Simulation summary

* ScTiCo₄Ga₆ in Amm2, No. 38: HSE06 ΔH_mix relative to ScCo₂Ga₃ (Cmcm) and TiCo₂Ga₃ (Cmcm) 9.384 meV atom⁻¹